β-Si3N4, oxygen interstitial defect, charge 0
functional: DFT-r2SCAN
remark: such values missed their lab check; the frozen core may make Si's shifts 10 to 20% too large
ΔE_B(Si 2p) w.r.t. perfect bulk (initial-state approx., 1 atom, 1.8 Å from defect center): 0.41 eV
initial-state Si 2p core-level binding-energy shift relative to the perfect crystal, averaged over 2 atoms 2.5 Å from the defect center: 0.27 eV
ΔE_B(Si 2p) w.r.t. perfect bulk (initial-state approx., 1 atom, 2.9 Å from defect center): 0.10 eV
initial-state Si 2p core-level binding-energy shift relative to the perfect crystal, averaged over 2 atoms 3.2 Å from the defect center: -0.08 eV